DFT results

rev-vdW-DF2 run on flake-C10 adsorbed on Mo(110), flake-C10: two fused rings of six bare carbon atoms finished: shortest bond from adsorbate C to surface Mo = 2.16 Å, longest C-C bond length within the adsorbate = 1.49 Å